Simulation summary

α-cristobalite SiO2(101) with 4.9 NH2 per nm², band of the N-H stretch of NH bonded to Hf and Si (one mode per cell) at the reacting site after the step N-H* + Hf(NEtMe)4 → N-Hf(NEtMe)3* + HNEtMe, 1.6 nm² cell
functional: rev-vdW-DF2
remark: one of several forms of this termination; the product may have lower forms
mean bond distance of the stretching bonds: 1.028 angstrom

H-passivated Si(100)-2×1 surface made up of H–Si–Si–H dimers, band of the Si-H stretch of SiH bonded to three Si (2 modes per cell) at the reacting site before the step Si-H* + HfBr4 → Si-HfBr3* + HBr, 1.2 nm² surface cell
functional: r²SCAN+rVV10
mean bond distance of the stretching bonds: 1.493 angstrom
bond-projected interatomic force constant in Cartesian coordinates: 16.1 eV/Å²